Computed values

[AK13] AuS₂Sc [R-3m, no. 166]: direction-averaged hole mass mh (harmonic mean) = 0.527 m0
[DD-PBE0] CdSiF6 [R-3], -1% biaxial strain in the (10-10) plane: theoretical energy gap = 11.40 eV
[PBEsol] HfTaNb4N6 [P-6m2]: formation energy = -1.38 eV per atom
[rSCAN] NaPRb₂ [P6₃/mmc, no. 194], under biaxial strain of +1.5% in the (0001) plane: strain energy per atom = 1.374 meV atom⁻¹, mean biaxial stress (tension positive) = 0.508 GPa